When HfSi2N4 (space group Cc) is calculated with PET-OMAD-S (machine-learned potential), the formation energy is -1.27 eV atom⁻¹.